DFT results

Formula; Symmetry; System; Theory; Remark; Result
SrCa3Cu; Pm-3m; -; DFT (r2SCAN); -; theoretical band gap 0.00 eV
BaWF6; Fm-3m, cubic; -2% uniaxial deformation along [001]; DFT (r2SCAN); -; "energy relative to the unstrained cell 3.525 meV/atom; uniaxial stress, positive in tension -2.618 GPa"
In3Si2Bi2; C2/m, monoclinic; -; DFT (PBEsol); -; "density of states within about 0.2 eV of the Fermi level 0.364 states/eV per atom; shear modulus (Hill average) 10.05 GPa; Young's modulus (Hill average) 27.82 GPa; Poisson's ratio (Hill average) 0.385; longitudinal speed of sound in a polycrystal 2.688 km/s; transverse speed of sound in a polycrystal 1.163 km/s"
Ni2Al; Cmc2_1, orthorhombic; -; DFT-LDA; -; formation energy -0.37 eV/atom
Sr3InO; Pm-3m, cubic; -; hybrid DFT (HSE06); -; volume 28.4 Å³/atom
NbNiAs; P-62m, hexagonal; -; DFT-LDA; -; theoretical band gap 0.00 eV
SrB2PtO6; R-3, rhombohedral; pressurized to 6 GPa; revPBE0; -; theoretical band gap 4.90 eV
ordered La2GeBr1.5Cl0.5; Cm, monoclinic; -; rev-vdW-DF2; -; formation energy -1.72 eV/atom
ScHfSbO6; P312, trigonal; -; DFT (PBEsol); -; theoretical band gap 2.97 eV
L12 Pd3Ag; -; -; DFT (PBEsol); -; density of states within about 0.2 eV of the Fermi level 1.030 states/eV per atom
BaIr2Sn2; I4/mmm, tetragonal; -; hybrid DFT (HSE06); -; formation energy -0.50 eV/atom
ordered In0.75Al0.25P0.25As0.75; R3m, rhombohedral; +3% uniaxial deformation along [1-100]; HISS; without LO-TO splitting; highest zone-center phonon 376 cm-1